First-principles data

We ran MS-B86bl on CaMgS2O8 (space group P-3m1) (remark: doubtful) and found that its hole mass (harmonic mean over directions) is 2.788 m_e. We ran PET-MAD-S 1.6 (machine-learned potential) on Ti2Ge (space group P4/nmm) and found that its volume is 16.4 Å³ per atom.